Calculated properties

Si(111) terminated with 2/3 H and 1/3 SH by DFT-HSE06 → EA 4.15 eV
BaSiO3 (R-3m) by DD-r2SCANH with spin-orbit coupling → minimum direct energy gap less the fundamental gap with the dielectric-dependent hybrid DD-r²SCANH 0.27 eV
SiO2: α-quartz with 1 B, 1 Na and 1 H added, and 1 O removed, in charge state +2, structure fb2570 by our DFT code (PBEsol) → energy referenced to the starting point 0.46 eV
BiZr2F11 (Ibam) by DFT-r2SCAN → heat of formation -3.63 eV atom⁻¹
Pt3Si (C2/m) by DFT-r2SCAN → mass density 17.10 g cm⁻³, E_coh 5.96 eV atom⁻¹, density of states at the Fermi level 0.16 per eV per atom [experiment: density = 17.56 g/cm³ (α, low-temperature, GePt3 type)]
Li-doped (10^17.3 cm⁻³) ZnTe alloyed with 30% MgTe and grown at 1000 °C with an anion share of 0.8 by VASP (PBEsol with hybrid band edges) → log10 p (cm^-3) 17.01, acceptor ionization energy EA 0.0935 eV, decimal logarithm of the solubility in atoms per cubic centimetre 21.20, chemical-potential supersaturation -0.896 eV
K2HfCl6 (I4/m) by r2SCAN+rVV10 → heat of formation -2.32 eV atom⁻¹ [experiment: K2HfCl6 (Fm-3m): formation enthalpy = -1957 kJ/mol (298 K)]
SiC: 4H-SiC with 3 H added and 1 Si removed, in charge state +1, structure ea6094 by DFT-r2SCAN → energy referenced to the starting point -10.20 eV
1-micron-thick Al3InAs4 with 1E15/cm³ doping by VASP (mBJ) → BV 51.1 V, electron ionization threshold energy 3.15 eV, electron drift velocity under breakdown conditions 0.511 10⁷ cm/s, electric field for a hole ionisation coefficient of 10⁴ cm⁻¹ 0.587 MV/cm
W2O2Se5 (C2/c) by r2SCAN+rVV10 → net magnetic moment μ 0.00 μB per atom
Be2PoTe (I-42d) by r2SCAN+rVV10 → net magnetic moment μ 0.00 μB per atom
CoIrZnGa (F-43m) by DFT-r2SCAN → atomic volume 12.7 Å³/atom
ThNF (R-3m) by DFT-r2SCAN → net magnetic moment μ 0.00 μB per atom
Ba2SeS (R-3m) by DFT-r2SCAN → atomic volume 34.9 Å³/atom
Ga2AsSb at a strain of +2% by VASP (HSE06, coarse mesh) → log10 of the direct electron Auger coefficient Cn -28.01 cm⁶/s, base-10 logarithm of the direct hole Auger coefficient -28.08 cm⁶/s, height of the lowest X or L valley 0.200 eV
LiBiCdCl6 (P312) by r2SCAN+rVV10 → hole effective mass in the heaviest direction 2.37 m_e, splitting between the top two valence bands at the VBM 0.62 eV, minimum CB to CB+1 separation ΔE_min around the CBM 0.92 eV, smallest separation ΔE_min to the next band for near-edge hole states 0.43 eV
CaPbCl6 (R-3) by r2SCAN+rVV10 → atomic volume 26.7 Å³/atom
PdPtCu (P3m1), (0001) surface by DFT-r2SCAN → γ_surf 1.26 J/m²
GaSe:Cd (N_Cd = 10^18 cm⁻³, T_growth = 900 °C, anion share = 1) by VASP (PBEsol) → log10 p (cm^-3) 17.79, log₁₀ of the concentration of compensating charges in cm⁻³ 16.94, chemical-potential supersaturation -0.110 eV
NpWO6 (P-1) by DFT-r2SCAN → maximum local magnetic moment 0.88 Bohr magnetons, magnetization 0.00 T, energetic preference for ferromagnetism over the lowest-lying alternative ordering -1 meV per magnetic atom
Ru2RhP2 (P-3m1) by DFT-r2SCAN → net magnetic moment μ 0.00 μB per atom
ilmenite-type ZnMnO3 by r2SCAN+U → heat of formation -1.82 eV atom⁻¹
CaMgF4 (I41/a) by DFT-r2SCAN → mass density 3.14 g cm⁻³, formation energy with respect to competing phases 57 meV per atom, E_coh 5.20 eV atom⁻¹
Al2O3: α-Al2O3 with 1 O and 4 H added, in charge state +2, structure 6249ec by our DFT code (PBEsol) → energy referenced to the starting point -0.45 eV